DFT results

When La3ScAs4Te4 (Pm, No. 6) is calculated with HSE06, the mean distance from Sc to its 9 nearest neighbours is 3.053 Å and the mean distance from La to its 9 nearest neighbours is 3.236 Å.